Computed values

Within RPBE, adsorbed W cluster of size n = 4 on Ag(111) (adsorption only, no surface reaction) (remark: the same calculation in r2SCAN+rVV10 missed its lab check) is found to have an energy of the heaped or upright form less the flat-lying form of -0.13 eV.
Within detailed balance with unit sticking on rev-vdW-DF2, adsorbed NO on Si-terminated Mo3Si(110) (remark: this method missed its lab check on binding energies) is found to have a log10 of the desorption rate constant in s⁻¹ at 200 °C of -8.1, a log10 of the desorption rate constant in s⁻¹ at 300 °C of -3.9 and a log10 of the desorption rate constant in s⁻¹ at 400 °C of -1.0.